Simulation summary

Compound & System & Method & Remark & Result \\
\hline
2-atom Zn cluster supported on α-cristobalite SiO₂(101) with a single-silanol density of 4.9 nm⁻² & lowest form found, unreacted with the surface & rev-vdW-DF2 & the same calculation in r2SCAN+rVV10 missed its lab check; a cluster changed between flat and heaped in this method; the heaped form may be barely stable, or a saddle & average adatom–adatom binding energy per atom of the cluster, isolated-adatom reference (positive = attractive) 0.02 eV; energy cost of splitting off one atom as an isolated adatom 0.04 eV; excess energy per atom relative to the bulk metal 0.96 eV; cluster binding energy per atom with respect to atoms in vacuum (> 0 if bound) 0.14 eV \\
ferroelectric orthorhombic HfO₂ & Y-C pair (Y(Hf)–C(O)), charge 0, spin 1/2, on the O site with 4 Hf at a mean 2.18 Å, about C1 symmetry, nucleus: O with 3 Hf at 2.04 to 2.14 Å, 2.68 Å from the atom with the most spin & DD-PBE0 on HSE06 geometries & the electron may be partly the host's own & ¹⁷O A_iso -11.9 MHz; electron–nuclear dipolar coupling constant T for ¹⁷O (A∥ = A_iso + 2T) -5.55 MHz; electric quadrupole interaction constant eQV_zz/h of O-17 1.59 MHz; Voronoi spin population of the atom 0.038 electrons \\